DFT results

- diamond cubic silicon in Fd-3m, No. 227, (N_{Si}–S_{Si}) defect complex, charge 0, spin 1/2, about C3v symmetry, nucleus: Si with 1 N at 1.83 Å and 3 Si at 2.36 to 2.42 Å, 4.58 Å from the atom with the most spin, mean of 3 alike: PBEsol on HSE06 geometries (remark: the cell is far too small for this state; sensitive to the k-mesh; rough, as it's sensitive to the k-mesh; the isotropic part lacks core polarization) isotropic ²⁹Si hyperfine parameter A_iso -4.56 MHz, b(²⁹Si) (A∥ = a + 2b) -1.21 MHz
- 4H-SiC in P63mc, Ga on Si's site next to S on C's site, 4H polytype, charge 0, spin 1/2, on the hexagonal site of C and the hexagonal site of Si, about C1 symmetry, nucleus: Si with 3 C at 1.84 Å and 1 S at 2.17 Å, 3.62 Å from the atom with the most spin: PBEsol on HSE06 geometries (remark: may not be the lowest state of this charge; the cell is far too small for this state; sensitive to the k-mesh; the isotropic part lacks core polarization) isotropic ²⁹Si hyperfine parameter A_iso -9.04 MHz, b(²⁹Si) (A∥ = a + 2b) -7.27 MHz